Compound	Symmetry	System	Theory	Calculated E_gap [eV]
La3GeN	-	(100) surface slab, thickness: approx. 10 Å, indexing: ordered cell	HSE12s	0.00
La2AuP2O	C2/m	-	DFT (PBEsol)	0.00
Sn3Ge2Si(010) surface	Cm, no. 8	8.6 Å layer with hydrogen surface passivation	HSE06 hybrid DFT	1.67
alpha-silver vanadium trioxide(001) surface	-	5.3 Å thick	HSE06 hybrid DFT	3.21